DFT results

Cu (space group Fm-3m), C-O pair (interstitial C and interstitial O), 108-site supercell by r2SCAN (remark: not checked against measurements) => E_bind for the most energetically favourable geometry found (positive if bound) 0.117 eV
single Cu adatom on free-standing monolayer h-BN with one B monovacancy under 2% biaxial tensile strain by rev-vdW-DF2 on r2SCAN+rVV10 geometries (remark: the same calculation in r2SCAN+rVV10 missed its lab check) => binding energy at the global-minimum site with respect to the free atom, positive if bound 6.24 eV, transition-state energy relative to the isolated atom, for passage through the sheet -5.59 eV, most favorable site energy, adatom on the perfect sheet as reference -5.85 eV, energy change from an adatom on the pristine sheet to the transition state for crossing the sheet -5.21 eV
single Mo atom on free-standing ML 1H-WS2 with one empty S column by rev-vdW-DF2 on r2SCAN+rVV10 geometries (remark: the same calculation in r2SCAN+rVV10 missed its lab check) => binding energy at the global-minimum site with respect to the free atom, positive if bound 3.88 eV, transition-state energy relative to the isolated atom, for passage through the sheet -0.70 eV, most favorable site energy, adatom on the perfect sheet as reference -2.90 eV, energy change from an adatom on the pristine sheet to the transition state for crossing the sheet 0.28 eV
lone Ca atom on a substrate-free pristine 1T-HfSe2 single layer by r2SCAN+rVV10 (remark: this method missed its lab check; may not be converged) => binding energy at the global-minimum site with respect to the free atom, positive if bound 3.46 eV, transition-state energy relative to the isolated atom, for passage through the sheet 1.06 eV, energy change on moving one Ca atom from the bulk to its most stable site -1.22 eV, ΔETS for passing through the sheet (ref. bulk Ca) 3.29 eV